[r²SCAN] Ga4HgP4Te (No. 160), -2.4% biaxial strain parallel to (0001): density of states within about 0.2 eV of the Fermi energy = 0.102 states/eV per atom, E(ε) − E(0) = 13.20 meV atom⁻¹, mean in-plane stress σ∥ (positive = tensile) = -3.938 GPa
[HSE] TiCu2Al (P4/mmm): density of states within about 0.2 eV of the Fermi energy = 0.574 states/eV per atom, average Fermi velocity = 5.196 10⁵ m/s
[DFT-LDA] Al3Cu2Ba (No. 191): density of states within about 0.2 eV of the Fermi energy = 0.394 states/eV per atom
[r²SCAN] Mg3Zr4Al (P4/mmm): density of states within about 0.2 eV of the Fermi energy = 0.661 states/eV per atom
[r²SCAN] Au4SnSiBi4 (No. 6), +1.5% biaxial strain parallel to (001): density of states within about 0.2 eV of the Fermi energy = 0.355 states/eV per atom, mean in-plane stress σ∥ (positive = tensile) = 0.683 GPa
[HSE] Al4TaSc (No. 216): density of states within about 0.2 eV of the Fermi energy = 0.157 states/eV per atom, GH = 102.9 GPa, modulus of elasticity (Hill average) = 242.6 GPa, second-order elastic constant C11 = 274.5 GPa, second-order elastic constant C12 = 51.71 GPa, second-order elastic constant C44 = 97.56 GPa
[BEEF-vdW] PbTiZrO2 (No. 63): density of states within about 0.2 eV of the Fermi energy = 0.605 states/eV per atom, spin polarization around the Fermi energy = 57.98 %, maximum local spin moment = 0.924 Bohr magnetons
[HISS] Zn3Cu2 (No. 166): density of states within about 0.2 eV of the Fermi energy = 0.171 states/eV per atom
[GGA-PBEsol] SnAgF6 (No. 2), (001) in-plane biaxial strain of +3%, no out-of-plane cell relaxation: density of states within about 0.2 eV of the Fermi energy = 0.571 states/eV per atom, E(ε) − E(0) = 1.453 meV atom⁻¹, mean in-plane stress σ∥ (positive = tensile) = 0.507 GPa
[r²SCAN+rVV10] NbGa3 (I4/mmm), -0.8% uniaxial strain along [001]: density of states within about 0.2 eV of the Fermi energy = 0.132 states/eV per atom, E(ε) − E(0) = 0.889 meV atom⁻¹, uniaxial tensile stress (negative in compression) = -2.187 GPa
[HSE] V2CAl (No. 166): density of states within about 0.2 eV of the Fermi energy = 0.651 states/eV per atom, average Fermi velocity = 3.159 10⁵ m/s
[r²SCAN+SOC] Sr2ZnCd3Sn2Si2 (C2), on the lattice of Sr2ZnCd3Ge2Si2: density of states within about 0.2 eV of the Fermi energy = 0.182 states/eV per atom